{"compound": "GeB4O7", "space_group": "Pmn21", "system": "N on O's site", "method": "the study of a defect in DD-RSH-CAM (with r2SCAN's lattice and size correction)", "donor level below the CBM (DD-RSH-CAM) [eV]": 4.65, "DD-RSH-CAM acceptor transition level of the defect relative to the valence band maximum [eV]": 2.33, "depth of the deepest CTL from the closest band edge (DD-RSH-CAM functional) [eV]": 2.33}